## amorphous SiO2 with 4.1 OH per nm², band of the Si-O stretch of OH bonded to Si (mixed with the motion of the slab's own bonds; the higher in wavenumber of 2 such; one mode per cell) at the reacting site before the step O-H* + SiCl4 → O-SiCl3* + HCl, 1.5 nm² cell
PBEsol results
remark: not checked against measurements; one small patch, and a learned potential made the glass; rough, from few k-points
in-plane IR intensity per cell (x + y): 29 km/mol

## beta-gallia (C2/m), Ca$_{Ga}$ defect, defect density 1e20 cm⁻³, oct. Ga site, defect charge -1, no ph-e scattering, b < c < a setting
r2SCAN + T-matrix and Boltzmann transport results
remark: this method missed its lab check on dopants that give free carriers; the defect's scattering is probably a little low
lattice contribution to the thermal conductivity parallel to a at room temperature: 12.9 W/(m K)
b-axis lattice thermal conductivity κ$_{lat}$ at room temperature: 20.4 W/(m K)
lattice thermal conductivity perpendicular to the ab plane at room temperature: 16.5 W/(m K)

## C at the Cu/TiN coincidence phase boundary with (111) planes facing each other and N-terminated TiN, areal solute density 1/0.66 nm⁻², commensurate 4:3 surface cells, θ = 30°, ε(TiN) = -2.4%, -2.4%
PBEsol results
remark: the same calculation in r2SCAN missed its lab check; an idealized interface, with no sites tried inside the TiN
change in Griffith work of interfacial separation per solute atom (Rice-Wang, negative if embrittling), solute on the copper fracture surface: -0.12 eV

## clean Ru(0001) surface, band of the rock of CH3 bonded to C (mixed with the C-C stretch of CH3 bonded to C; the lower in wavenumber of 2 such; one mode per cell) at the reacting site after the step EtSH → SEt* + H* (EtSH dissociates at a bond to H), 1.0 nm² supercell
rev-vdW-DF2 results
remark: such values missed their lab check in r2SCAN+rVV10; the product may have lower forms
ω$_{harm}$: 941 cm⁻¹